Calculated properties

Ca2MgWO6 in P21/c, (010) surface, 11.1 Å film by GAM => IP 5.51 eV
HfTaSnSe6 in Cm, sheet, 1 layer by r2SCAN+D3(BJ) => cleavage energy E$_{cl}$ 0.35 J m⁻²
MnFePtNi3 in P4mm, (110) surface, 3.7 Å film by GGA-PBEsol => net spin moment 1.58 μB per atom
tetragonal Sn$_4$S$_5$ in I4/m by r²SCAN => theoretical bandgap energy 0.00 eV
hexagonal ordered CaCuP$_{0.5}$As$_{0.5}$ in P$\bar{6}$m2 by GGA-PBEsol => lowest Γ-point phonon frequency excluding acoustic modes (imaginary reported as negative) 92.23 cm-1
monoclinic V$_2$Pd$_5$ (001) surface in C2/c, d$_{slab}$ = 3.5 Å by GGA-PBEsol => E$_{surf}$ 2.21 J m⁻²
monoclinic In$_2$GaP$_2$As (010) surface in Cm, d$_{slab}$ = 4.1 Å by r2SCAN+D3(BJ)-ATM => IP 5.53 eV
monoclinic ordered Mg$_{0.25}$Zn$_{0.75}$Se$_{0.25}$Te$_{0.75}$ (010) surface in Cm, d$_{slab}$ = 8.5 Å by GGA-PBEsol => IP 5.50 eV
trigonal VSiC$_2$ in P3m1, neutral vanadium interstitial, relative to the pure elements, supercell of 48 atoms by DFT-LDA (remark: doubtful: it includes the strain energy of another functional's geometry) => defect formation energy 0.02 eV
Rb2TaCl6 in Fm-3m by PET-MAD-S 1.6 (machine-learned potential) => bulk modulus 14 GPa
HfZr5N5 in C2/m, (100) surface, 14.5 Å film by r2SCAN+SOC => E$_{surf}$ 2.89 J m⁻²
monoclinic Hf$_3$Zr$_2$N$_4$ in C2/m by GGA-PBEsol => ΔE$_f$ -1.73 eV atom⁻¹